r2SCAN+rVV10 predicts that rhombohedral Sr₃P₂O₈(0001) deposited on TiO₂(101) (P4₂/mnm) has a work of separation of 0.569 J/m², a shortest distance across of 2.67 Å and an interface dipole of -0.457 eV.

r2SCAN+rVV10 with HSE06 band edges predicts that fcc Ag(100)/orthorhombic PtO₂(110) (remark: this method failed a lab check: a barrier's change between two metals on one substrate) has an electron barrier of 1.04 eV and a hole barrier of 1.07 eV.

a dielectric-dependent hybrid with spin–orbit coupling predicts that β-Al₁.₅In₀.₂₅Ga₀.₂₅O₃/β-AlGaO₃ (substrate: β-AlGaO₃(010)) has an electron barrier from the first layer into the second of 0.173 eV, a computed first layer's gap of 6.40 eV and a computed second layer's gap of 6.41 eV.

r2SCAN+rVV10 predicts that cubic InP(100) deposited on orthorhombic LaAsTe(101) has a work of separation of 0.605 J/m², a shortest distance across of 2.88 Å and an interface dipole of 0.634 eV.

r2SCAN+rVV10 with HSE06 band edges predicts that cubic LaSn₃(100)/P-AuBr(001) (remark: this method failed a lab check: a barrier's change between two metals on one substrate) has an electron barrier of 2.13 eV and a hole barrier of 0.372 eV.

r2SCAN with HSE06 band edges gives a W/BAs(110) Schottky junction (remark: this method failed a lab check: a barrier's change between two contacts on one III–V crystal; this method failed a lab check: a barrier's change between two nitrides or other such compounds on Si or Ge) an electron barrier of 1.33 eV and a hole barrier of 0.434 eV.

HSE06 with spin–orbit coupling predicts that ZnₓCd₁₋ₓSe (x = 0.125)/ZnₓCd₁₋ₓSe (x = 0.0625) (substrate: Zn₀.₂₅Cd₀.₇₅Se(001)) has an electron barrier from the first layer into the second of -0.0407 eV, a hole barrier from the first layer into the second of -0.00434 eV, a computed first layer's gap of 1.44 eV and a computed second layer's gap of 1.39 eV.

r2SCAN+rVV10 predicts that monoclinic Pt₅Se₄(001) deposited on orthorhombic Ta₅B₆(010) has a shortest distance across of 2.02 Å.

r2SCAN+rVV10 predicts that tetragonal Hf₅Te₄(110) deposited on tetragonal CaHI(001) (remark: this method failed a lab check: work of separation) has a work of separation of 0.281 J/m².

r2SCAN+rVV10 gives trigonal Sb₂Te(0001) deposited on bcc Mo(111) a work of separation of 2.88 J/m², a shortest distance across of 2.77 Å and a contact potential of 0.678 eV.

r2SCAN+rVV10 with HSE06 band edges predicts that a vertical In2Se3-tet/HgI₂ heterostructure of monolayers (remark: this method failed a lab check: barrier for holes) has a hole barrier from the lower sheet into the upper of -0.952 eV.

r2SCAN+rVV10 with HSE06 band edges gives SiO₂(001) (P4₁2₁2) with a tetragonal ZrO₂(100) overlayer, lattice match 3 a valence offset (film less substrate) of 0.614 eV and a conduction offset (film less substrate) of -1.25 eV.